Calculated properties

crystal; space group; case; functional; result
rhombohedral Cd3Zn4Se7; R3; neutral vacant Zn site (site 2 of 2), 42-atom cell; DFT-PBEsol; "calculated largest eigenvalue gap in the neighborhood of the Fermi level 0.910 eV; calculated energy of the lowest unoccupied state relative to the highest occupied state 0.000 eV"
cubic triiron silicide; Fm-3m; Al incorporated on the Fe sublattice (next to 8 Fe), 1 in 24; PET-OMat-S (machine-learned potential); ΔE_sub -0.50 eV
tetragonal Ta3Ag2; I4/mmm; (110) face, 7.1 Å film; DFT-r2SCAN; surface formation energy 2.01 J m-2
tetragonal YFe2CoC; P4/mmm; -; DFT-PBEsol; magnetic moment per atom 0.36 Bohr magnetons per atom